First-principles data

formula, case, theory, remark, result
H–Ge(100)(2×1) with one Ge–H bond per dimer atom, "gain peak (mostly the C-H stretch of CH3 bonded to N; the lower in wavenumber of 2 such) in the infrared difference spectrum (after less before, reacting groups only, field normal to the surface, 20 cm-1 line width) of the step Ge-H* + Hf(NEtMe)4 → Ge-NEtMe* + HfH(NEtMe)3, cell area 1.3 nm²", r2SCAN+rVV10, not checked against measurements; the product may have lower forms, "gain in integrated IR intensity per cell, taken as that of one line of matching height 10 km/mol"
adsorbate-free Rh(111), "band of the antisymmetric Mo-O stretch of O bonded to Mo and Rh (one mode per cell) at the reacting site after the step MoO2Cl2 → MoO2Cl* + Cl*, cell area 1.0 nm²", rev-vdW-DF2, the product may have lower forms, mean length of the bonds involved in the stretch 1.771 Å
the reaction Cu(P(CH3)3)(acac)(g) + 3/2 [Al(N(CH3)2)3]2(g) → CuAl2(s) + Al(N(CH3)2)2(acac)(g) + P(CH3)3(g) + 7/2 HN(CH3)2(g) + 7/2 CH3NCH2(g), acac: acetylacetonate, RPBE//rev-vdW-DF2, "this method missed its lab check, putting depositions too far uphill", electronic energy of reaction 3.21 eV; Gibbs free energy of reaction at 200 °C and 1 bar partial pressure of each gas -2.50 eV; Gibbs free energy of reaction at 300 °C and 1 bar partial pressure of each gas -3.59 eV; Gibbs free energy of reaction at 400 °C and 1 bar partial pressure of each gas -4.67 eV
beta-Ga₂O₃, "Se_O center, O site with Ga coordination number 3 and average bond distance 1.91 Å, supercell moment 1 μB for charge +3, 0 μB for charge +2", DFT (r2SCAN), one charge is never the lowest (negative U); from an extrapolated curve; such values missed their lab check, "energy released on relaxing charge state +3 from the equilibrium geometry of charge state +2 to its own 0.86 eV; SHR in charge state +3, from the geometry of charge state +2 31"
elementary step *HCHO → *HCO + *H on Ru(0001) in the presence of 1.9 adsorbed MeCp per nm², surface cell area 1.59 nm², r2SCAN+rVV10//rev-vdW-DF2, the same calculation in rev-vdW-DF2 missed its lab check on clean surfaces' barriers; the clean surface's cell may differ in width, "transition-state energy relative to that on the clean surface, both referenced to the gas phase -0.01 eV"
a-InGaZnO (In:Ga:Zn = 1:2:1), "In atom (bonded to 6 O; 3.67 Å from the defect) at interstitial H (charge +1; as a hydroxyl; nearest metals Zn at 2.2 Å, Zn at 2.6 Å, Ga at 2.7 Å, Ga at 2.8 Å and In at 2.9 Å)", DFT (r2SCAN), "not checked against measurements; a learned potential made the glass; without the cell's charged background, about 0.2 eV higher per unit of positive charge; with the core hole its sign may differ", "In 1s binding energy shift in the initial-state approximation, relative to the In mean in the pristine film 0.01 eV; initial-state ΔBE(In 1s) vs. the same atom without the defect 0.20 eV"
"Co(CH₂CHCH₂)(CO)₃* → Co(CH₂CHCH₂)(CO)₂* + CO* on the (100) face of CoSi, Co/Si-terminated, with 5.1 CH₃ nm⁻² preadsorbed", surface cell area 1.56 nm², harmonic transition-state theory on optB88-vdW//rev-vdW-DF2, "the same calculation in rev-vdW-DF2 missed its lab check on clean surfaces' barriers; may be too fast, as any rise to the separated fragments isn't counted", "log10 of the rate constant of the forward reaction in s⁻¹ at 200 °C 9.3; log10 of the rate constant of the forward reaction in s⁻¹ at 300 °C 10.0; log10 of the rate constant of the forward reaction in s⁻¹ at 400 °C 10.5; log10 of the probability of reaction per impinging gas molecule at 300 °C, provided the layer does not block it 0.0"
Cl-doped 2H-WS₂ (P63/mmc) with 1.56% of S sites substituted (5.7×10²⁰ cm⁻³), "bulk layered crystal, periodic array of neutral dopants, at the undoped r2SCAN+rVV10 lattice, site symmetry m", r2SCAN+rVV10, "not checked against measurements; another form is close in energy, and other methods may prefer it", mean Cl nearest-neighbour bond length 2.591 Å; shortest nearest-neighbour bond length at the chlorine atom 2.488 Å; length of the longest bond between chlorine and its nearest neighbours 2.797 Å; off-site displacement of the chlorine atom 0.27 Å; spin magnetic moment per dopant atom 1 μB; average nearest-neighbor distance of the replaced atom in the undoped crystal 2.409 Å
amorphous GaZnO_x (Ga/Zn = 5/1), "Ga atom (bonded to 4 O; 3.73 Å from the defect) at an O vacancy with one H 2.0 Å away (charge -1; as H on metal; the missing O was bonded to 3 Ga; the metals nearest to the vacant site are Ga at 1.2 Å, Ga at 1.5 Å, Ga at 2.9 Å, Ga at 3.3 Å and Ga at 3.5 Å)", DFT (r2SCAN), "such values missed their lab check; a learned potential made the glass; metals trap two of the electrons; includes a lasting rearrangement of the glass; the sign means little, as η is near 1", ⁷¹Ga quadrupolar coupling constant C_Q -8.2 MHz; EFG tensor asymmetry 0.95
zinc-blende InP, "Si_P center, charge 0, spin 1/2, about Cs symmetry, nucleus: P with 4 In at 2.55 to 2.57 Å, 4.16 Å from the atom with the most spin", DD-PBE0 on HSE06 geometries, sensitive to the k-mesh; the isotropic part lacks core polarization, isotropic ³¹P hyperfine coupling constant 6.42 MHz; axial hyperfine parameter b of phosphorus-31 (with A∥ = a + 2b) 10.2 MHz
baddeleyite-type HfO₂, "(F_O + Ti_Hf) complex, 3-fold Hf-coordinated O site, mean distance 2.08 Å, total magnetic moment 0 μB for q = +1 and 1 μB for q = 0, metastable configuration for q = 0", DD-r2SCAN, the host also self-traps holes; such values missed their lab check, "vertical luminescence energy for valence-band hole capture, initial defect charge 0 2.54 eV; vertical optical transition energy for hole ionization at q = +1 4.82 eV"
reaction Ti(C₆H₆)₂* → Ti(C₆H₆)* + C₆H₆* on Si-terminated C54-TiSi₂(111) precovered with 8.8 Cl per nm², surface cell area 1.82 nm², r2SCAN+rVV10//rev-vdW-DF2, "the same calculation in rev-vdW-DF2 missed its lab check on clean surfaces' barriers; the layer has a lower arrangement that the search missed; the barrier may be far too high, as the path may not begin at the reactant's lowest pose; the surface itself rearranges; the layer rearranges into a higher form than its reference, and a lower one may exist; may include a further rebuilding of the surface; DFT didn't follow the whole path; it binds differently on the clean surface; the clean surface's value is doubtful", "transition-state energy relative to that on the clean surface, both referenced to the gas phase -0.65 eV"